First-principles data

| Formula | Case | Theory | Remark | Result |
|---|---|---|---|---|
| CH3C(CH2)NH2 adsorbed on Al/Cu-terminated η2-CuAl(001) (axes b < c < a) | - | optB88-vdW//rev-vdW-DF2 | the same calculation in rev-vdW-DF2 missed its lab check on binding energies | harmonic Gibbs free energy of adsorption at 10 Pa and 200 °C -0.67 eV; harmonic Gibbs free energy of adsorption at 10 Pa and 300 °C -0.37 eV; harmonic Gibbs free energy of adsorption at 10 Pa and 400 °C -0.07 eV |
| adsorbate-free β-Si3N4(0001) | surface N atom (bonded to H and 2 Si; 0.3 Å below the adsorbate-free surface's top heavy atom) beside reacted SiMe2(NMe2)2 (split into C6H17N2Si (on N and Si) and H (on N)), coverage 0.67 per nm² | PBEsol ΔSCF on r2SCAN+rVV10 geometries | its lab check passed, but had no case like this; the surface is metastable, as it has a lower form; other products may be lower | N 1s binding energy (referenced to the vacuum level of the adsorbate-free surface, calibrated to one measured line) 403.70 eV; XPS chemical shift of N 1s from the substrate component 0.89 eV |